Calculated properties

* Bi4In4AcSr (P-3m1): r²SCAN+rVV10 (remark: with most of the surface rearranged) average surface energy γ_avg of the Wulff particle 0.394 J/m^2, percentage of total facet area from the dominant form in the equilibrium morphology 48 %, flatness of the Wulff polyhedron 1, elongation of the Wulff polyhedron 1.09, sphericity of the Wulff shape 0.91, formation energy at a particle size of 5 nm -0.300 eV per atom
* Sn5Pt3La2 (Cmc21): r²SCAN B_0 98 GPa
* Mg4In (I4/m), (121) surface: r²SCAN (remark: on (121), next to Mg) E_a(NH3* dissociation, r2SCAN) 1.49 eV, dissociative adsorption barrier of gas-phase NH3 (r2SCAN) 0.84 eV, E_FS(NH3 dissociation, adjacent fragments, r²SCAN) -1.04 eV, NH3 dissociation TS energy (r2SCAN) 0.842 eV
* Co2Fe8Ge (C2/m): r²SCAN formation energy per atom -0.1 eV per atom
* Cs10SbAsS8Cl4 (Imm2): HSEsol magnetic moment 0.0 Bohr magnetons per atom
* DyAlO3 (Pnma): HSE (remark: 4f levels left out) calculated direct gap E_g^dir 7.45 eV, calculated band gap in the presence of spin-orbit coupling 7.39 eV
* NaLa(CO3)2 (Pmc21): HSE formation energy per atom -2.2 eV per atom
* ZnTe: the study of doping limits (r²SCAN, against HSE06's band edges) n-type Fermi-level limit below E_C 0.37 eV, p-type doping limit relative to the valence band maximum -0.56 eV, larger of the n-type and p-type doping limits 0.37 eV